Computed values

Calculations on rhombohedral PaSb (R-3m) with DFT-r2SCAN yield a volume of 30 Å³/atom.